polar orthorhombic HfO₂ [No. 29], Ti-N pair (Ti_Hf–N_O), lowest-energy structure taken separately for each charge; DD-r2SCAN (remark: not checked against measurements); trace of the relaxation volume tensor for q = +1, E_F at the VBM -1.3 Å3; defect relaxation volume in charge state +1 at E_F = E_CBM 0.5 Å3; biaxial strain coefficient of the formation energy ((001) plane, tensile strain positive) in charge state +1, Fermi energy at the valence-band maximum 75 meV/%; strain derivative of the defect formation energy under uniaxial tension along [100], charge state +1, Fermi level at the VBM 53 meV/%
cubic AlIr [No. 221], W-for-Al substitution; r²SCAN; relaxation volume V_rel calculated with a supercell of 216 lattice sites 7.8 Å3; minimum interatomic distance between the defect atom and Ir 2.61 Å; QTAIM charge of the W defect atom 1.23 e
AsGa, vacancy-Zr pair (V_Ga–Zr_Ga), in the most stable geometry along its diffusion pathway; r²SCAN (remark: a rival form or path lies close; this method missed its lab check); trace of the relaxation volume tensor for q = -2, E_F at the VBM -8.7 Å3; defect relaxation volume in charge state -2 at E_F = E_CBM -44.2 Å3
4H-CSi, vacancy-O pair (V_C–O_C), lowest-energy structure taken separately for each charge; HSE06 (remark: not checked against measurements); trace of the relaxation volume tensor for q = +2, E_F at the VBM -1.7 Å3; defect relaxation volume in charge state +2 at E_F = E_CBM -1.0 Å3; biaxial strain coefficient of the formation energy ((001) plane, tensile strain positive) in charge state +2, Fermi energy at the valence-band maximum 244 meV/%; minimum ∂E_form/∂ε over orientations, uniaxial tension along [100] with lateral relaxation, charge state +2, Fermi level at E_v 52 meV/%; formation energy change per unit tensile strain under [100] uniaxial stress, highest value over orientations, q = +2, E_F at the valence band maximum 119 meV/%
B2 AlRu [No. 221], Be-for-Al substitution; PBEsol (remark: not checked against measurements); relaxation volume ΔV_rel -4.6 Å3; slope of the defect formation energy versus biaxial strain in the (001) plane (tensile positive) 66 meV/%; strain derivative of the defect formation energy under uniaxial tension along [100] 22 meV/%
diamond (C), N-As pair (N_C–As_C), lowest-energy structure taken separately for each charge; DD-r2SCAN; relaxation volume in charge state 0 12.3 Å3; minimum dE_f/dε over defect orientations for biaxial tensile strain in the (001) plane, charge state 0 -790 meV/%; biaxial strain coefficient of the defect formation energy ((001) plane, tensile positive), highest value over all orientations, charge state 0 -351 meV/%; lowest slope of formation energy vs. tensile strain among defect orientations, uniaxial stress along [110], charge 0 -516 meV/%; rate of change of the formation energy with uniaxial-stress tensile strain along [110], q = 0, highest value over orientations -90 meV/%
Si, Ga-Al pair (Ga_Si–Al_Si), lowest-energy structure taken separately for each charge; HSE06 (remark: the pair may not be bound); trace of the relaxation volume tensor for q = -2, E_F at the VBM 8.5 Å3; defect relaxation volume in charge state -2 at E_F = E_CBM 14.2 Å3; biaxial strain coefficient of the formation energy ((001) plane, tensile strain positive) in charge state -2, Fermi energy at the valence-band maximum -66 meV/%; minimum ∂E_form/∂ε over orientations, uniaxial tension along [110] with lateral relaxation, charge state -2, Fermi level at E_v -31 meV/%; formation energy change per unit tensile strain under [110] uniaxial stress, highest value over orientations, q = -2, E_F at the valence band maximum -30 meV/%
monoclinic GaInO₄Zn [No. 10], vacancy-Ga pair (V_In–Ga_Zn), ordered-cation model, ground-state structure for each q; HSEsol (remark: not checked against measurements); trace of the relaxation volume tensor for q = -2, E_F at the VBM -1.1 Å3; defect relaxation volume in charge state -2 at E_F = E_CBM -8.4 Å3; biaxial strain coefficient of the formation energy ((001) plane, tensile strain positive) in charge state -2, Fermi energy at the valence-band maximum 12 meV/%; strain derivative of the defect formation energy under uniaxial tension along [100], charge state -2, Fermi level at the VBM 24 meV/%